## (101)-oriented alpha-cristobalite SiO₂ with a silanol number of 4.9 OH/nm2 (all single silanols), reaction Zn-O-H* + LaCp3 → Zn-O-La(C5H5)2* + CpH (next cycle's ligand exchange; following O-H* + ZnMe2 → O-ZnMe* + CH4 and then O-ZnMe* + H2O → O-Zn(OH)* + CH4; the grafted Zn is bonded to one O and one OH of the surface), 1.63 nm² cell
RPBE//r2SCAN+rVV10 results
remark: not checked against measurements; includes a rearrangement of the surface; other bonds change too
adsorption energy before reaction (negative if bound): 0.19 eV